First-principles data

| Crystal | Case | Theory | Remark | Result |
|---|---|---|---|---|
| a-SiO2 with OH:Si = 1:6 (Si36O75H6 cell) | one Ar atom, transition state at the bottleneck of one cell, ring of 11 Si and 11 O atoms, centered 1.51 Å from the nearest atom of the unperturbed glass, shortest contact Ar–H 2.49 Å | r2SCAN+rVV10 | the glass is a bond-switching model | QTAIM charge of Ar 0.00 e; largest single-atom displacement of the glass network 2.06 Å; host strain energy 0.88 eV; strain energy still stored in the matrix after removal of the gas species 0.03 eV |
| amorphous ZrO2 | one Ar atom, at one cell's bottleneck, in a ring of 5 Zr and 5 O atoms, centred 1.39 Å from the nearest atom of the undisturbed glass, closest contact Ar to O 2.55 Å, at the transition state | r2SCAN+rVV10 | a learned potential made the glass; bonds of the glass change; a lower path may be missing | QTAIM charge of Ar -0.05 e; largest single-atom displacement of the glass network 1.67 Å; host strain energy 3.94 eV; strain energy still stored in the matrix after removal of the gas species 0.16 eV |
| amorphous-phase HfSiO4 | one Ar atom, site of lowest insertion energy in one supercell, nearest atom of the unperturbed glass 3.01 Å from its center, tightest contact Ar–O 3.07 Å, thermal motion neglected | r2SCAN+rVV10 | a learned potential made the glass | QTAIM charge of Ar -0.01 e; largest single-atom displacement of the glass network 0.06 Å; host strain energy 0.01 eV |
| amorphous GeS2 | one Ar atom, at one cell's bottleneck, centred 2.17 Å from the nearest atom of the undisturbed glass, closest contact Ar to S 3.23 Å, at the transition state | r2SCAN+rVV10 | a learned potential made the glass; the top is approximate, as no saddle converged | QTAIM charge of Ar -0.03 e; largest single-atom displacement of the glass network 1.41 Å; host strain energy 0.51 eV |
| amorphous-phase Al3O3N | one Ar atom, diffusion-path bottleneck for a single cell, surrounding ring of 5 Al, 1 N and 4 O, nearest atom of the undisturbed glass 1.76 Å from the centre, closest gas–glass pair Ar–O at 2.42 Å, evaluated at the transition state | r2SCAN+rVV10 | a learned potential made the glass; bonds of the glass change | QTAIM charge of Ar -0.10 e; largest single-atom displacement of the glass network 1.67 Å; host strain energy 1.96 eV; strain energy still stored in the matrix after removal of the gas species 0.59 eV |
| amorphous SiO2 of low density | one Ar atom, at one cell's bottleneck, in a ring of 9 Si and 9 O atoms, centred 2.78 Å from the nearest atom of the undisturbed glass, closest contact Ar to O 2.93 Å, at the transition state | r2SCAN+rVV10 | the glass is a bond-switching model | QTAIM charge of Ar 0.00 e; largest single-atom displacement of the glass network 0.15 Å; host strain energy 0.05 eV |